DFT results

An O atom (neighbours Ga at 1.77 Å (which has 4 O), Ga at 1.79 Å (4 O); 2.46 Å from the defect) at an O vacancy (charge 0; the missing O was bonded to 1 In, 2 Ga and 1 Zn; nearest metals Ga at 1.6 Å, In at 2.1 Å, Ga at 2.2 Å, Zn at 2.5 Å and Ga at 2.9 Å) in amorphous InGaZnO4 of low density (4.75 g/cm³) was studied in LAK ΔSCF on r2SCAN geometries (remark: not checked against measurements; a learned potential made the glass), where its core-level O 1s binding-energy shift (relative to its element's mean in the defect-free film) equals -0.95 eV.
Within r2SCAN+rVV10, lone Pt adatom on a suspended 1H-MoS₂ sheet, one layer thick, where the three S columns around one ring are vacant (as-landed position, N_sheet = 75 with PBC) is found to have a highest filled level relative to the vacuum (on the atom's side) of -5.71 eV and a lowest empty level relative to the vacuum (on the atom's side) of -5.27 eV.
Within HSE06 on r2SCAN+rVV10 geometries, wurtzite GaN with B on 6.25% of the cation sites (stress-free, one quasi-random Ga45B3N48 cell, uniform polarization reversal through the layered hexagonal structure) (remark: not checked against measurements) is found to have a switching barrier of 449.5 meV per formula unit.
Within r2SCAN+rVV10//rev-vdW-DF2, the surface reaction MoOBr₃_ads → MoOBr₂_ads + Br_ads on single-crystal Mo(110) (remark: this method puts whole depositions too far uphill) is found to have a reaction energy (each species adsorbed separately) of -0.11 eV.
Within PBEsol on r2SCAN+rVV10 geometries, a free-standing HfO₂ slab (parent phase: cubic Fm-3m, orientation: (111), cation layers: 4) (clean slab with symmetry constraints) (remark: not checked against measurements) is found to have an energy of the crystal that it was cut from relative to the bulk monoclinic (P21/c) phase of 203.4 meV per cation.
Sr3Rh8B6 (Fmmm) (r2SCAN structure, axes a < b < c) was studied in HSE06 + Boltzmann transport with a constant mean free path (remark: the same calculation in r2SCAN missed its lab check), where its apparent carrier density from the size of the mean Hall coefficient at 295 K equals 1.04 ×10²² cm⁻³ and its Hall mobility at 295 K per nm of mean free path equals 2.30 cm²/(V s).
Within r2SCAN+rVV10, ZnMe2 adsorbed on Ru(0001), with a full layer of H in fcc hollows (coverage 0.99 per nm², intact) is found to have a net Bader charge on the adsorbate of -0.01 e and a work function change on adsorption of -0.03 eV.
Within transition-state theory on r2SCAN+rVV10, tricarbonyl(2,3-dimethylbutadiene)ruthenium adsorbed on methylated amorphous SiO2 (a model of SiOCH), with 2.8 Si-CH3 and 1.4 OH per nm² (1.45 nm² cell) (remark: not checked against measurements; one patch of a glass that a learned potential made; the slab may have a lower form) is found to have a log10 of the rate constant of molecular desorption in s⁻¹ (150 °C) of 11.8.
Within ωB97M-V/SMD//B3LYP-D4, the aqueous cleavage of the Si-O bond of Si(OH)3-OB(OH)3⁻ (a cluster model of borosilicate glass) by HF (3 further explicit waters, etchant at 1 mol/L, associative path) (remark: this method missed its lab check) is found to have a Gibbs energy of the reactant complex relative to the separated reactants (25 °C) of -2.4 kJ/mol, a Gibbs energy of the first transition state relative to the separated reactants (Si-F forms and H transfer, 25 °C) of 57.5 kJ/mol, a Gibbs energy of the intermediate relative to the separated reactants (adduct, 25 °C) of 6.7 kJ/mol, a Gibbs energy of the second transition state relative to the separated reactants (Si-O breaks, 25 °C) of 14.2 kJ/mol and a Gibbs energy of the product complex relative to the separated reactants (25 °C) of -9.8 kJ/mol.
polar orthorhombic (Pca21) HfO₂ with Sc on 6.25% of the cation sites and Ta on 6.25% of the cation sites (zero external stress, one Hf₂₈Sc₂Ta₂O₆₄ SQS supercell, one domain, index 1 for the long axis and 3 for the polar axis, pointing along P relative to fluorite) was studied in PBEsol (remark: not checked against measurements), where its piezoelectric constant e33 equals -1.32 C/m², its piezoelectric constant e31 equals -1.66 C/m², its piezoelectric constant e32 equals -1.43 C/m², its piezoelectric constant e15 equals -0.26 C/m² and its piezoelectric constant e24 equals 0.69 C/m².
Within r2SCAN, an In atom (bonded to 4 O at 2.03 to 2.15 Å) in amorphous indium gallium zinc oxide with an atomic ratio of In:Ga:Zn = 4:2:3 (pristine, quenched model 6) (remark: such values missed their lab check, which had only other elements; a learned potential made the glass) is found to have a quadrupole coupling C_Q of ¹¹⁵In of -224 MHz and a field-gradient asymmetry η of 0.57.
Within harmonic transition-state theory on rev-vdW-DF2, the reaction NH3* + Cl* → NH2* + HCl* on Si-terminated NiSi2(111) (remark: this method missed its lab check on barriers) is found to have a log10 of the backward rate constant in s⁻¹ (300 °C, per site at unit coverages) of 13.1.